Simulation summary

monoclinic Na₅CeO₄ (#12) by r2SCAN+U -> plasma frequency 1.55 eV, rms Fermi velocity 4.44 ×10⁵ m/s, resistivity times mean free path 91.3 ×10⁻¹⁶ Ω m², lowest plasma frequency 0.25 eV, highest plasma frequency 2.61 eV, resistivity times mean free path along best axis 32.1 ×10⁻¹⁶ Ω m²
tetragonal LaPtCuGa₂ (#129) by r2SCAN -> plasma frequency 4.67 eV, rms Fermi velocity 5.00 ×10⁵ m/s, resistivity times mean free path 12.1 ×10⁻¹⁶ Ω m², lowest plasma frequency 3.29 eV, highest plasma frequency 5.23 eV, resistivity times mean free path along best axis 9.55 ×10⁻¹⁶ Ω m²